First-principles data

compound, system, method, remark, 1-standard-deviation spread of the Ga 2p XPS chemical shift over the 15 sites at which that atom is gallium [eV], 1-standard-deviation spread of the In 3d XPS chemical shift over the 10 sites at which that atom is indium [eV]
amorphous InGaZnO4 of low density (4.75 g/cm³), nearest metal to an H on metal at interstitial H (charge -1), HSE06 ΔSCF on r2SCAN geometries, not checked against measurements; a learned potential made the glass; some sites aren't minima in HSE06; some sites include a lasting rearrangement of the glass; most sites probably have a lower form, 0.21, 0.37